First-principles data

Task: estimate the RPA@r²SCAN result for Ca1 Pb1 Te2 [P4/mmm].
Answer: heat of formation -1.2 eV/atom

Task: estimate the rev-vdW-DF2 result for Ge3 Nb4 Sc4 Sn1 [I4mm] (remark: doubtful: it includes the strain energy of another functional's geometry).
Answer: heat of formation -0.6 eV/atom

Task: estimate the PET-OMat-S (machine-learned potential) result for Ge3 N8 Si2 Sn1 [R3m].
Answer: heat of formation -0.2 eV/atom

Task: estimate the GGA-PBEsol result for S1 Te3 Zr4 [Pm].
Answer: heat of formation -1.1 eV/atom

Q: What does LDA give for Ge3 Si6 Sn1 [I-4m2]?
A: The heat of formation is 0.1 eV/atom.

Task: estimate the optB88-vdW result for Au1 Cu2 Zn1 [P4/mmm].
Answer: heat of formation -0.1 eV/atom

Task: estimate the r²SCAN result for Al1 Ga1 S3 [Cc].
Answer: heat of formation -1.1 eV/atom

Q: What does MACE-MPA-0 (machine-learned potential) give for InHOSe [P21/m]?
A: The heat of formation is -1.0 eV/atom.

Task: estimate the PET-OMat-S (machine-learned potential) result for Ga3AlP2Bi2 [Amm2].
Answer: heat of formation -0.1 eV/atom

Task: estimate the PET-OMat-S+D3(BJ) (machine-learned potential) result for InGaSSe [R3m].
Answer: heat of formation -0.5 eV/atom

Task: estimate the r²SCAN result for Mo1 Nb2 Zn1 [P4/mmm].
Answer: heat of formation -0.1 eV/atom

Task: estimate the LDA+SOC result for Hf2 Se1 Si2 Te1 [P4mm] (remark: doubtful: it includes the strain energy of another functional's geometry).
Answer: heat of formation -0.9 eV/atom

Q: What does LDA give for Ba4 Ge4 Mn1 Zn3 [I-42m] (remark: doubtful: it includes the strain energy of another functional's geometry)?
A: The heat of formation is -0.4 eV/atom.

Q: What does MS2 give for Mg3CdO4 [P-43m] (remark: doubtful: it includes the strain energy of another functional's geometry)?
A: The heat of formation is -2.2 eV/atom.

Task: estimate the r²SCAN+rVV10 result for Al3 As5 In2 [Imm2].
Answer: heat of formation -0.5 eV/atom

Q: What does HSE give for MgPb2SnSe4 [P2/m]?
A: The heat of formation is -0.7 eV/atom.